Computed values

am-HfO₂ with a surface OH concentration of 6.7 per nm², surface Hf atom (bonded to 6 O, and to Cl of the adsorbate; 3.3 Å below the adsorbate-free surface's top heavy atom; one of 2 alike) beside intact adsorbed ZrCl4, adsorption density 0.84 nm⁻²
functional: HSE06 ΔSCF on r2SCAN+rVV10 geometries
remark: its lab check passed, but had no case like this; one small patch, and a learned potential made the glass; a bond of the surface opens; less sure for a transition metal in a compound
XPS chemical shift of Hf 4f7/2 from the substrate component: 0.19 eV

nitrided SiO2 on the polar faces of 4H-SiC, C atom (bonded to 3 Si at 1.98 to 2.00 Å; 0.0 Å from the defect's centre; 0.4 Å into the amorphous SiO2 from the interface at the Si face (0001) of 4H-SiC) at a C dangling bond (backed by three Si, a C adatom over a second-layer C) (charge 0; spin moment 1 μB; 0.4 Å into the amorphous SiO2 from the interface at the Si face (0001) of 4H-SiC) in a stack
functional: HSE06 ΔSCF
remark: atoms' shifts narrowly missed their lab check; one small model of the interface; the mean of any spin-split line; includes this model's interface dipole
C 1s core-level shift relative to the mean binding energy inside defect-free 4H-SiC: 0.51 eV